Computed values

With r²SCAN, we obtain for interstitial nitrogen next to interstitial hydrogen in monoclinic HfO2 (net spin 1 μB at charge +1 and 0 μB at charge 0, in a metastable form at charge 0) (remark: one charge is never the lowest (negative U); the host also self-traps holes; from an extrapolated curve; such barriers missed their lab check, and real ones can be far lower) a classical capture barrier from the configuration-coordinate curves (hole capture at charge 0) of 0.01 eV.

With DD-r2SCAN, we obtain for phosphorus on the nitrogen site in β-Si3N4 (on the N site with 3 Si neighbours at a mean 1.74 Å, net spin 0 μB at charge 0 and 1 μB at charge -1) (remark: one charge is never the lowest (negative U); the carrier changes its orbital on the way; from an extrapolated curve; such barriers missed their lab check, and real ones can be far lower) a classical capture barrier from the configuration-coordinate curves (electron capture at charge 0) of 0.03 eV.

With HISS, we obtain for a vacant nitrogen site in wurtzite GaN (P63mc) (net spin 0 μB at charge +1 and 1 μB at charge 0) (remark: from an extrapolated curve; such barriers missed their lab check, and real ones can be far lower) a classical capture barrier from the configuration-coordinate curves (electron capture at charge +1) of 0.05 eV, a Marcus capture barrier (electron capture at charge +1) of 0.05 eV and a Marcus capture barrier (hole capture at charge 0) of 2.28 eV.

Calculations on a substitutional indium atom next to a substitutional boron atom in Si-I (net spin 1 μB at charge -1 and 0 μB at charge -2) with HSE06 (remark: the pair isn't bound at some charges; from an extrapolated curve; such barriers missed their lab check, and real ones can be far lower) yield a classical capture barrier from the configuration-coordinate curves (hole capture at charge -2) of 0.72 eV.

Calculations on interstitial platinum in 4H-SiC (net spin 1 μB at charge -1 and 0 μB at charge -2) with HISS (remark: such barriers missed their lab check, and real ones can be far lower) yield a classical capture barrier from the configuration-coordinate curves (electron capture at charge -1) of 0.04 eV and a Marcus capture barrier (electron capture at charge -1) of 0.04 eV.

With HSE06, we obtain for interstitial C in α-quartz SiO2 (P3221) (net spin 1 μB at charge -1 and 0 μB at charge -2) (remark: such barriers missed their lab check, and real ones can be far lower) a classical capture barrier from the configuration-coordinate curves (electron capture at charge -1) of 0.04 eV and a Marcus capture barrier (electron capture at charge -1) of 0.03 eV.